amorphous In-Ga-Zn-O (In:Ga:Zn = 10:1:1), O atom (bonded to 4 In; 3.25 Å from the defect) at an O vacancy (charge 0; the missing O was bonded to 3 In; nearest metals In at 1.9 Å, In at 2.0 Å, In at 2.3 Å, In at 3.5 Å and In at 3.8 Å) by LAK on r²SCAN geometries (remark: such values missed their lab check; a learned potential made the glass; it may ionize in a larger cell) -> ¹⁷O quadrupolar coupling constant C_Q 2.94 MHz
gaseous HfI(NMe2)2, name: bis(dimethylamido)iodohafnium by binary-encounter-Bethe (BEB) theory on Hartree-Fock orbitals with an ωB97M-V threshold (remark: not checked against measurements; Hartree-Fock's electronic state may differ from DFT's) -> Maxwellian EII rate coefficient at kT_e = 2 eV 1.8e-15 m³/s, Maxwellian EII rate coefficient at kT_e = 3 eV 9.5e-15 m³/s, Maxwellian EII rate coefficient at kT_e = 5 eV 4.6e-14 m³/s, Maxwellian EII rate coefficient at kT_e = 10 eV 2e-13 m³/s
alpha-Al$_2$O$_3$ (R-3c, no. 167), interstitial N (N$_{\mathrm{i}}$), charge +1, spin 1, about C1 symmetry, nucleus: O with 4 Al at 1.87 to 1.99 Å, 2.47 Å from the atom with the most spin by r²SCAN on HSE06 geometries (remark: a lower, rearranged state exists; the ground state is unsure) -> ¹⁷O NQCC 2.19 MHz, net spin within the atom's Voronoi cell 0.050 electrons
F_O in a-InGaZnO$_4$ (cooling rate 3 K/ps), first coordination shell of the O site before defect formation: Ga 1.90 Å, Zn 1.92 Å, Zn 2.01 Å, In 2.30 Å by HSE06 (relaxed in HSE06) (remark: a learned potential made the glass; not checked against measurements; one site in one model; a lower form of another sort isn't counted) -> transition level ε(−1/+1) measured down from the CBM -1.12 eV
TiO$_2$(101) (anatase, clean surface), ordered monolayer of the alcohol C4H10O (R-OH → RO* + H*, R = butyl, H* on a surface anion), 3.45 molecules/nm², 2 per cell by optB88-vdW on rev-vdW-DF2 geometries (remark: not checked against measurements; protons moved, so the layer isn't quite the equation's product) -> reaction energy per molecule relative to the uncoated surface and gas-phase molecules (negative = favorable) -1.45 eV
BN (F-43m, no. 216), Cr at the B position (Cr$_{\mathrm{B}}$), q = +1, S = 2/2, without phonon–carrier scattering, n$_{def}$ = 1×10²⁰ cm⁻³ by HSE06 (partly with r²SCAN force constants) + T-matrix and Boltzmann transport (remark: the same calculation in r2SCAN missed its lab check on dopants that give free carriers; the defect's scattering is probably a little low; leaves out scattering by the defect's spin or reorientation; from a small supercell, whose images affect the defect strongly) -> phonon thermal conductivity at 300 K with defect-induced force-constant changes but no mass difference 466 W/(m K)
the reaction Al(CH3)3I* → Al(CH3)2I* + CH3* on Cu(111) by harmonic transition-state theory on RPBE//rev-vdW-DF2 -> log10 of the reverse reaction rate per site in s⁻¹ at unit coverages and 300 °C 5.2
Mn at the Mo(110)/TiN(111) coincidence interface with Ti-terminated TiN, areal solute density 1/0.98 nm⁻², commensurate 14:13 surface cells, θ = 0.8°, ε(TiN) = 0.2%, -2.7% by DFT-r2SCAN (remark: not checked against measurements; an idealized interface, with no sites tried inside the TiN) -> segregation energy at the most stable site, relative to a substitutional site in bulk Mo (negative = favorable segregation) -0.09 eV
gaseous WOI2 by PBE0-D3(BJ) -> distance from the W center to the coordinated I atom 2.607 Å, distance from the W center to the coordinated O atom 1.667 Å, intrinsic atomic orbital charge of the central W atom 1.06 e, q(W) from Bader analysis, central atom 1.69 e
SiO$_2$ on strained Si$_{0.75}$Ge$_{0.25}$(001) lattice-matched in plane to Si, Si atom (bonded to 3 O at 1.62 to 1.65 Å and 1 Si at 2.51 Å; 1.3 Å from the defect's centre; 5.3 Å into the amorphous SiO2 from the interface) at an O vacancy (charge 0; 4.5 Å into the amorphous SiO2 from the interface) in a stack by HSE06 ΔSCF (remark: atoms' shifts narrowly missed their lab check; one small model of the interface; the alloy is an ordered stand-in; the frozen core made Si's shifts 12% too large in test molecules; includes this model's interface dipole) -> shift in the silicon 2p core-electron binding energy from its mean inside the pristine Si$_{0.75}$Ge$_{0.25}$ 3.74 eV
SiH4 adsorbed on Mo(110) by optB88-vdW//rev-vdW-DF2 (remark: the same calculation in rev-vdW-DF2 missed its lab check; some starts fell apart, so it may be short-lived) -> E$_{ads}$ (negative if bound) -2.26 eV
Ir_3 cluster on the clean TaC(100) surface, most stable configuration found, no reaction with the surface by RPBE (remark: the same calculation in r2SCAN+rVV10 missed its lab check) -> per-atom dissociation energy of the supported cluster into isolated adatoms 0.58 eV, binding energy of one atom to the rest of the adsorbed cluster, relative to an isolated adatom (positive if bound) 0.89 eV, per-atom energy with the bulk metal as zero 0.96 eV, average binding energy per atom of the supported cluster, free-atom reference (positive = bound) 5.57 eV
Au (Fm-3m, no. 225), free-standing [100] nanowire (d = 1.56 nm), 45-atom repeat unit by DFT-r2SCAN (remark: this method missed its lab check on elements' work functions) -> work function 5.01 eV
hydroxylated bixbyite In2O3(111), with 3.4 bridging OH per nm², after adsorbing 4.5 HCl per nm², removal of one surface atom as InCl3(g), 1.78 nm² cell by r²SCAN+rVV10 (remark: not checked against measurements; a rebuilt layer, which a real surface needn't reach; an upper bound) -> lowest removal energy found among the sites, with any ligands supplied by the surface 3.91 eV
zinc-blende GeSi, Al at the Ge position (Al$_{\mathrm{Ge}}$), ordered cell, defect charge -1 by DFT-r2SCAN -> Al displacement from the ideal lattice site 0.00 Å
a-HfF$_4$, reaction Hf* + F* + Ga(NMe2)3(g) → Hf(NMe2)* + GaF(NMe2)2(g) at a top Hf atom (originally bonded to 6 F), surface area of 1.39 nm² per cell by HSE06-D3(BJ)//r²SCAN+rVV10 (remark: not checked against measurements; one site of one small amorphous model) -> reaction energy ΔE for taking up the ligand 0.04 eV
gas-phase reaction ZnMe(NC4H8) → ZnMe + NC4H8, NC4H8: pyrrolidino by ωB97M-V//PBE0-D3(BJ) (remark: not checked against measurements) -> bond-breaking enthalpy at 298 K 282.3 kJ/mol, Δ$_r$G (298 K, 1 bar) 236 kJ/mol, Δ$_r$G (500 K, 1 bar) 202 kJ/mol, Δ$_r$G (700 K, 1 bar) 167 kJ/mol
aminated monoclinic HfO2(001), with 3.8 bridging NH2 and 3.8 bridging OH per nm², etch step *Hf + *NH2 + HCl(g) → *Hf-Cl + NH3(g) (HCl turning NH2 into NH3), 1.06 nm² cell by HSE06-D3(BJ)//r²SCAN+rVV10 (remark: not checked against measurements; the surface is metastable, as it has a lower form) -> adsorption energy of the reactant in the initial state, negative when bound -0.37 eV, ΔE (separated reactants → separated products) -0.29 eV, reaction energy ΔE = E(separated products) − E(separated reactants), best site found -0.63 eV, ΔE from separated reactants to adsorbed products, prior to desorption -1.46 eV
aurostibite (AuSb$_2$), geometry optimized at the r²SCAN level by r²SCAN with spin–orbit coupling + Boltzmann transport with a constant relaxation time (remark: the same calculation in r2SCAN missed its lab check on Hall coefficients for a constant mean free path) -> low-field ordinary Hall constant at 295 K (positive if hole-like) -3.35 ×10⁻¹⁰ m³/C
2×2 Al adatom structure of clean AlN(000-1), reaction H2O(g) → OH* + H* (dissociative adsorption; OH goes to the Al adatom and H to the N rest atom) at an adatom and the nearest rest atom (bare Al and bare N), A = 1.00 nm² per surface cell by r²SCAN+rVV10 -> ZPE(TS) − ZPE(adsorbed state) -0.06 eV, ZPE(TS) − ZPE(separated reactants) 0.04 eV, zero-point energy correction to the adsorption energy before reaction 0.10 eV, change in the product's energy relative to the separated reactants on including ZPE 0.08 eV
gas-phase Pt(OAc)$_2$ fragmentation yielding Pt(OAc) and OAc by B2GP-PLYP-D3(BJ)//ωB97X-D3(BJ) (remark: not checked against measurements) -> ΔE$_{diss}$(0 K) 4.80 eV
gaseous SiH2BrI, name: bromoiodosilane by r²SCAN-D4//ωB97X-D3(BJ) (remark: this method's mean absolute error is over its lab check's limit) -> first vertical ionization energy 9.66 eV
the gas-phase reaction CoCp2 + Si(NH2)4 → Co(NHSi(NH2)3)Cp + CpH, second reactant: a molecular model of an amino group; surface modeled: silicon nitride by ωB97M-V//ωB97X-D3(BJ) (remark: not checked against measurements; another of the model's groups binds in the highest saddle, which may lie too low) -> enthalpy of activation at 298 K relative to the separated reactants on the quartet path 87.3 kJ/mol
ring opening of adsorbed cyclo[CCHCHCHCH] to adsorbed CHCHCHCCH on the mixed Hf/N-terminated HfN(100) surface by rev-vdW-DF2 (remark: this method missed its lab check; the program warned about an electronic state) -> intrinsic activation energy of the surface step, from the adsorbed reactant 1.93 eV